1. methylated amorphous SiO₂ as a model for SiOCH, with 2.8 Si–CH₃ nm⁻² and 1.4 OH nm⁻², MoO2Cl2 adsorbed on a full inhibitor layer of bis(dimethylamino)dimethylsilane (bound by SiMe2(NMe2)2 + H* → SiC4H12N* + C2H7N; 0.7 per nm²), 1.45 nm² surface unit cell, gas-phase pressure of 10 Pa: transition-state theory on HSE06-D3(BJ)//r2SCAN+rVV10 (remark: not checked against measurements; one patch of a glass that a learned potential made; the slab may have a lower form; with estimated vibrations) base-10 logarithm of the equilibrium fractional coverage of the intact adsorbate at 400 °C, without reactions -8.3
2. clean Ru(0001), tricarbonyl(trimethylenemethane)ruthenium adsorbed on a full inhibitor layer of N,N-dimethylaniline (bound by PhNMe2 → C8H10N* + ½ H2; 1.9 per nm²), less one molecule per cell,, 1.57 nm² surface unit cell, gas-phase pressure of 10 Pa: transition-state theory on r2SCAN+rVV10 (remark: not checked against measurements; with estimated vibrations) base-10 logarithm of the equilibrium fractional coverage of the intact adsorbate at 250 °C, without reactions -3.8
3. a-Si₃N₄ with 4.3 NH₂/nm² and 4.3 NH/nm², bis(tert-butylimido)bis(dimethylamido)molybdenum adsorbed on a full inhibitor layer of acetic acid (bound by AcOH + NH2* → C2H3O2* + NH3; 4.3 per nm²), 1.16 nm² surface unit cell, gas-phase pressure of 10 Pa: transition-state theory on optB88-vdW//r2SCAN+rVV10 (remark: not checked against measurements; crowded by its periodic images; one patch of a glass that a learned potential made; the slab has a lower form; with estimated vibrations) base-10 logarithm of the equilibrium fractional coverage of the intact adsorbate at 250 °C, without reactions -4.4
4. clean W(110), methoxo(methyl)bis(methylcyclopentadienyl)hafnium adsorbed on a full inhibitor layer of acetylacetone (enol) (bound by Hacac → C5H7O2* + ½ H2; 2.7 per nm²), less one molecule per cell,, 1.48 nm² surface unit cell, gas-phase pressure of 10 Pa: transition-state theory on optB88-vdW//r2SCAN+rVV10 (remark: not checked against measurements; with estimated vibrations) base-10 logarithm of the equilibrium fractional coverage of the intact adsorbate at 250 °C, without reactions -2.9
5. Cl-terminated monoclinic HfO₂(1̄11) (2.3 terminal and 6.9 bridging Cl nm⁻²), butanethiol adsorbed, 1.31 nm² surface unit cell, gas-phase pressure of 10 Pa: transition-state theory on HSE06-D3(BJ)//r2SCAN+rVV10 (remark: not checked against measurements; includes the strain of a crowded layer) base-10 logarithm of the equilibrium fractional coverage of the intact adsorbate at 250 °C, without reactions -7.3